SevenNet-0 (machine-learned potential) gives BaAgPTe4 in I-4 (remark: doubtful: it relaxed to a cell whose proportions differ from the given one's by over 8%) a formation enthalpy of -0.48 eV per atom. PBEsol+DMFT gives hexagonal Co₂B (dicobalt boride) in P6₃/mmc a computed band gap Eg of 0.00 eV. When Co2B (I4/mcm) is measured, the band gap is 0 eV (a metal, no gap). MS1 gives trigonal Nb₃Co₂NiSi₃ in P3m1 (remark: doubtful: it includes the strain energy of another functional's geometry) a formation enthalpy of -0.22 eV per atom. MACE-MPA-0 (machine-learned potential) gives Pb4CaO5 in I4/m a lowest optical phonon frequency at Γ (imaginary shown as negative) of 31.32 cm-1.